| compound | space group | method | remark | result | observed |
|---|---|---|---|---|---|
| SmOF | R-3m | HSE06 hybrid DFT | - | high-frequency dielectric constant 3.19; index of refraction 1.79; birefringence 0.062; sub-gap reflectivity R 0.079; electronic polarizability α_e 4.28 Å³ per formula unit | SmOF (phase not stated): refractive index 1.82 (at 589 nm) |
| Cu1 O4 Se1 | Pnma | r²SCAN and HSE06 | - | high-frequency dielectric constant 3.36; ionic permittivity 4.05; index of refraction 1.83; birefringence 0.025; sub-gap reflectivity R 0.086; electronic polarizability α_e 7.82 Å³ per formula unit | - |
| In1 Pt2 Sb1 Zr2 | I-42d | HSE06 hybrid DFT | - | high-frequency dielectric constant 15.3; index of refraction 3.91; birefringence 0.003; sub-gap reflectivity R 0.351; electronic polarizability α_e 25.6 Å³ per formula unit | - |
| F6 Rb1 Sb1 | R-3 | r2SCAN meta-GGA | - | high-frequency dielectric constant 2.01; ionic permittivity 2.85; index of refraction 1.42; birefringence 0.012; sub-gap reflectivity R 0.030; electronic polarizability α_e 7.76 Å³ per formula unit | - |
| Bi2 Ca2 O2 Se3 | C2/m | r2SCAN meta-GGA | - | high-frequency dielectric constant 9.40; ionic permittivity 36.5; index of refraction 3.07; birefringence 1.133; sub-gap reflectivity R 0.258; electronic polarizability α_e 36.5 Å³ per formula unit | - |
| Ba2 H7 O7 Tl1 | C2/c | r2SCAN meta-GGA | - | high-frequency dielectric constant 3.04; ionic permittivity 8.70; index of refraction 1.74; birefringence 0.035; sub-gap reflectivity R 0.073; electronic polarizability α_e 19.6 Å³ per formula unit | - |
| Be1 K1 O4 P1 | Pna2_1 | HSE06 hybrid DFT | - | high-frequency dielectric constant 2.36; index of refraction 1.54; birefringence 0.006; sub-gap reflectivity R 0.045; electronic polarizability α_e 6.51 Å³ per formula unit | - |
| Cl6 Rb3 Sc1 | Fm-3m | r²SCAN and r²SCAN+rVV10 | has imaginary modes | high-frequency dielectric constant 2.50; index of refraction 1.58; birefringence 0.000; sub-gap reflectivity R 0.051; electronic polarizability α_e 26.3 Å³ per formula unit; highest polar LO phonon frequency 363 cm-1 | - |